compound & case & method & remark & highest potential energy of any trajectory frame, referenced to the ideal crystal [eV] \\
\hline
Ga1 In1 O4 Zn1 & recoiling O atom, layered Ga/Zn-ordered structure (b < a < c), PKA bonded to 1 Ga and 3 In, 182-atom supercell at 0 K, recoil along [-0.05 1 0.05], 39° from aiming at a bonded neighbour, passing 0.5 Å from the O atom 3.3 Å ahead, one trajectory after a 15.7 eV recoil & r²SCAN & not checked against measurements; may be off, as a trajectory didn't conserve energy well; may depend on the k-points and the cell's size & 11.72 \\